Computed values

Crystal; Symmetry; System; Theory; Surface formation energy [J/m2]
BaO9Si4; No. 188; (11-22) slab; r²SCAN; 1.18
B2C4ClF27OSSi; No. 1; (011) slab; r2SCAN+D4; 0.07